compound; symmetry; case; theory; remark; result
Si(100)-(2×1), with one H on each dimer atom; -; reaction Si-H* + Hacac → Si-acac* + H2 (Hacac = acetylacetone (enol)), 1.18 nm² cell; HSE06-D3(BJ)//r²SCAN+rVV10; not checked against measurements; "reaction energy (from the separated reactants to the adsorbed products) -0.38 eV; reaction energy (from the separated reactants to the separated products) -0.29 eV; desorption energy of the gaseous product 0.09 eV"
gas-phase reaction VCl3(OH) → VCl3 + OH; -; -; a collision-limit estimate on CCSD(T)//PBE0-D3(BJ); "not checked against measurements; the program warned about an electronic state"; "log10 of an upper bound on the high-pressure rate constant in s⁻¹ (200 °C) -23.5; log10 of an upper bound on the high-pressure rate constant in s⁻¹ (300 °C) -16.4; log10 of an upper bound on the high-pressure rate constant in s⁻¹ (400 °C) -11.4"
elementary step MoO2Br2* + H* ⟶ MoO2Br* + HBr* on H-precovered Mo(110) at 10.7 H per nm²; -; simulation cell of 1.12 nm² in the surface plane; harmonic transition-state theory on RPBE//rev-vdW-DF2; "it may split as it lands; only an estimate, as no saddle converged; may be too fast, as any rise to the separated fragments isn't counted"; "log10 of the forward rate constant in s⁻¹ (200 °C, per site at unit coverages) -10.7; log10 of the forward rate constant in s⁻¹ (300 °C, per site at unit coverages) -6.1; log10 of the forward rate constant in s⁻¹ (400 °C, per site at unit coverages) -2.9"
gaseous iPr-fmd; -; name: the neutral radical of the N,N'-diisopropylformamidinato ligand; ωB97X-D3(BJ); -; "highest Hirshfeld spin population on one CH3 group 0.04; lowest Hirshfeld spin population on one CH group -0.08; highest Hirshfeld spin population on one CH group 0.03; lowest Hirshfeld spin population on one N atom 0.42; highest Hirshfeld spin population on one N atom 0.50"
SiHCH3* → SiCH3* + H* on Ni/Si-terminated NiSi(111); -; -; RPBE//rev-vdW-DF2; not checked against measurements; reaction energy (each species adsorbed separately) -0.86 eV
w-AlN; -; C on the N site (C_{N}); hybrid DFT (HSE06); not checked against measurements; "zero phonon line (electron capture at charge 0) 3.93 eV; relaxation energy (electron capture at charge 0) 0.87 eV; mean phonon energy (electron capture at charge 0) 82 meV; lower bound on the Huang Rhys factor (electron capture at charge 0) 10.7; classical barrier to nonradiative capture (electron capture at charge 0) 2.68 eV; emission peak if radiative (electron capture at charge 0) 3.06 eV"
amorphous HfO2 with 6.7×10¹⁴ OH/cm²; -; "reaction [C5H7O2]* + Hf(OtBu)4 → OtBu* + [C5H7O2]Hf(OtBu)3* (Hf(OtBu)4 = tetrakis(tert-butoxo)hafnium) at a full inhibitor layer of acetylacetone (enol) (bound by Hacac + OH* → C5H7O2* + H2O; 3.3 per nm²), less one molecule per cell,, lateral cell area: 1.19 nm²"; r²SCAN+rVV10; "not checked against measurements; an unconfirmed saddle; crowded by its periodic images; one patch of a glass that a learned potential made"; activation barrier (from the adsorbed state) 1.86 eV
the sublimation Ga2(C7H13N2)2(Me)4(s) → Ga2(C7H13N2)2(Me)4(g) (C7H13N2 has SMILES CC(C)[N-]C1=NCCC1); -; molecular crystal, space group P21/c, 2 formula units per primitive cell, hypothetical packing copied from the Al analogue; r²SCAN-D4//rev-vdW-DF2; the same calculation in rev-vdW-DF2 missed its lab check on differences between like compounds; "static sublimation energy (no vibrations) 130.9 kJ/mol; sublimation enthalpy at 298 K 125.2 kJ/mol; D4 dispersion part of the static sublimation energy 87.9 kJ/mol"
W_i in amorphous Ru50Zr50; -; starting positions at the largest voids, after relaxation, mean over sites; DFT (r2SCAN); "not checked against measurements; a learned potential made the glass; other atoms move most in some hops"; solution energy at the easiest hop's saddle (against bulk W) 2.31 eV
the gas-phase dissociative electron attachment e⁻ + GeH3Et → GeH2Et⁻ + H; -; -; B2GP-PLYP-D3(BJ)//ωB97X-D3(BJ); not checked against measurements; thermochemical threshold energy at 0 K 2.15 eV
otherwise H-passivated (11-20) surface of 4H-SiC; -; "band of the bend of SiH bonded to three C (mixed with the motion of the slab's own bonds; skeletal bend at C bonded to four Si; the 2nd highest in wavenumber of 3 such; 8 modes per cell) at the reacting site after the step SiH4(g) → SiH3* + H* (at two bonded surface atoms (bare Si and bare C)), lateral cell size 1.1 nm²"; r²SCAN+rVV10; "the product may have lower forms; less sure, as it couples to atoms that were held"; "harmonic wavenumber (intensity-weighted mean) 814 cm-1; harmonic wavenumber with D in place of H 664 cm-1"
slab model of the monoclinic Hf0.5Zr0.5O2 (111) surface (P21/c, free-standing, 5 cation layers); -; strained +1.5% along both in-plane axes, Hf and Zr on alternating atomic planes, nothing adsorbed; r²SCAN+rVV10; this method missed its lab check; "change from the bulk in the spacing between cation layers 1 and 2 (counted from the surface, mean of both faces) -0.4 %; change from the bulk in the spacing between cation layers 2 and 3 (counted from the surface, mean of both faces) 0.1 %"
α-Al2O3; R-3c; Ge on the Al site next to a vacant Al site (Ge_{Al}–Va_{Al}), charge -1, spin 1/2, about C1 symmetry, nucleus: Al with 6 O at 1.83 to 1.96 Å, 1.87 Å from the atom with the most spin; hybrid DFT (HSE06); -; "quadrupole coupling eQVzz/h of ²⁷Al -1.86 MHz; field-gradient asymmetry η 0.34; net spin on the atom (in its Voronoi cell) -0.007 electrons; net s spin on the atom (in its PAW sphere) -0.003 electrons; net p spin on the atom (in its PAW sphere) -0.005 electrons; net d spin on the atom (in its PAW sphere) -0.001 electrons"
deprotonation of [RuF(H2O)5]²⁺ in water to give [RuF(OH)(H2O)4]⁺ and H⁺; -; -; r²SCAN-D4/SMD//B3LYP-D4 with no outer waters and a literature proton hydration energy; "the same calculation in ωB97M-V/SMD missed its lab check; the method's mean absolute error on like measurements is 4.0 log units"; pKa at 25 °C -2.6
α-quartz SiO2; -; Cr on the Si site (Cr_{Si}), charge -1, spin 3/2, about C2 symmetry, nucleus: Cr with 4 O at 1.83 to 1.85 Å, part of the defect and with the most spin; r²SCAN on HSE06 geometries; not checked against measurements; quadrupole coupling eQVzz/h of ⁵³Cr 32.7 MHz
Mo substituting for Si at the coincidence interface of tetragonal MoSi2(110) with Ta-terminated WC-type TaN(0001); -; interface area per antisite atom 0.71 nm², commensurate at 4:9 surface cells, 0.1° twist, TaN strains 2.8% / 2.5%; DFT (r2SCAN); "this method missed its lab check; an idealized interface, with no sites tried inside the TaN; the host has moments that may be an artifact; the conductor would break within itself first"; "Rice-Wang change in the work of separation per antisite atom (negative if embrittling) (antisite atom on the MoSi2 fracture surface) -0.20 eV; change in the work of separation per area (antisite atom on the MoSi2 fracture surface) -0.05 J/m²"